Crystal; Space group; Case; Theory; Remark; Result
ordered Sn0.125Ge0.875; Imm2, no. 44; Ge(Sn)⁰, 32-site supercell, μ_Ge at the Ge-rich limit; HSE06; doubtful: it includes the strain energy of another functional's geometry; defect formation energy 0.14 eV
NaSnBr3; Cmc21; sheet, 2 layers; rVV10; -; cleavage energy E_cl 0.21 J/m^2
PtPd5As; P4/mmm, no. 123; -; OFR2; -; average DOS within approximately ±0.4 eV of the Fermi level 0.823 states/eV per atom
HgSnSe; P3m1, no. 156; Ge(Sn), 1 out of 9; r2SCAN; -; "lattice constant a 4.178 Å; lattice parameter c 5.621 Å; avg. dopant–NN distance (6 neighbors) 2.855 Å; volume change per atom -2.620 %"
ordered GaSe0.75S0.25; C2/m, no. 12; -; LDA; doubtful: it includes the strain energy of another functional's geometry; heat of formation -0.61 eV per atom
MoReS3Te; Pm, no. 6; two-dimensional (2D) nanosheet, 5-layer slab; HSE06+D3(BJ); doubtful: the cells may differ in a second way, such as a distortion that only some of them made, so their differences needn't come from the stated change; average DOS within approximately ±0.2 eV of the Fermi level 0.477 states/eV per atom
β-B3Si; -; Pt(B) (site 2 of 4), 1 out of 24; HSE06; doubtful: it includes the strain energy of another functional's geometry; substitution energy E_sub 4.09 eV
CuMgP2O7; C2/c; -; PBEsol; -; heat of formation -2.15 eV per atom
La4BiAs2Te; P2/m; neutral As vacancy (site 1 of 2), 32-atom cell, from the pure elements; PBEsol; -; defect formation energy 3.97 eV
Sr2MoAlO6; Fm-3m, no. 225; V(Sr)⁰, 40-atom simulation cell, with respect to the elemental phases; r2SCAN; -; defect formation energy 4.71 eV
TbAl2Ge2; P-3m1, no. 164; (11-20) face, 8.4 Å slab; PBEsol; -; "average DOS within approximately ±0.2 eV of the Fermi level 1.837 states/eV per atom; spin polarization P close to the Fermi level -71.56 %; maximum local spin moment 5.787 μ_B"
TlCuZrSe3; Cmcm, no. 63; (1 1 0) face, 7.4 Å slab; HISS+SOC; -; theoretical min. direct gap 2.282 eV
ZrRuAl; P31m, no. 157; V(Zr)⁰, 27-atom simulation cell, with respect to the elemental phases; LDA; doubtful: it includes the strain energy of another functional's geometry; defect formation energy 4.11 eV
Ga2Al4As5Sb; R3, no. 146; B(Ga) (next to 4 As), 1 out of 8; LDA; doubtful: it includes the strain energy of another functional's geometry; substitution energy E_sub 1.79 eV
Y3O; P6322, no. 182; Y(i)⁰, calculated in a cell of 24 atoms; HSE06; -; average DOS within approximately ±0.4 eV of the Fermi level 0.742 states/eV per atom
Ru6RhAl7; P4/mmm; -; HSE06; -; average DOS within approximately ±0.4 eV of the Fermi level 0.532 states/eV per atom